DFT results

1. the first transition state in the aqueous cleavage of the Si-N bond of Si(NH2)3-N(CH3)2 (a cluster model of SiCN) by HF with H3O⁺, 3 further explicit waters, etchant at 1 mol/L, its parts already together, associative path; at this point: Si-F forms: ωB97M-V/SMD//B3LYP-D4 Si-N Wiberg bond order (bond to the leaving group) 0.53, q_IAO(central Si) 1.76 e, IAO-derived partial atomic charge on the N being displaced -0.49 e, Wiberg bond order of the Si–F bond being formed 0.13
2. third TS of OH⁻-induced Si–N bond scission in aqueous Si(NH2)3-NHSiH3 (a molecular model of silicon nitride), 3 further explicit waters, etchant at 1 mol/L, associative path; at this point: Si-N breaks: ωB97M-V/SMD//B3LYP-D4 Si-N Wiberg bond order (bond to the leaving group) 0.19, q_IAO(central Si) 1.75 e, IAO-derived partial atomic charge on the N being displaced -1.00 e